Calculated properties

Compound	Space group	Functional	Result
NaMn2F6	Pmn21	r2SCAN	volume 13.0 Å³ per atom
Cr₂Ta₄O₁₃	No. 12	PBE	calculated density 6.82 g/cc; formation energy with respect to competing phases 4 meV/atom; cohesive energy per atom 6.89 eV per atom